Simulation summary

Within HSE06 on r2SCAN geometries, a Zn atom (bonded to 4 O; 3.42 Å from the defect) at an O vacancy holding one H (charge -1; as H on metal; the missing O was bonded to 1 In and 2 Ga; nearest metals Ga at 1.6 Å, In at 2.1 Å, Ga at 2.5 Å, Zn at 3.4 Å and In at 3.5 Å) in amorphous InGaZnO4 of low density (5.53 g/cm³) (remark: such values missed their lab check; a learned potential made the glass; metals trap two of the electrons, and in HSE06 such forms are almost never as stable as charge +1; includes a lasting rearrangement of the glass) is found to have a quadrupole coupling C_Q of ⁶⁷Zn of 15.0 MHz.